Computed values

PBEsol run on LaZrNi2 (Amm2) finished: bulk modulus B = 86 GPa
PBEsol run on Sc₄Y (I4/mmm) finished: enthalpy of formation = 0.06 eV atom⁻¹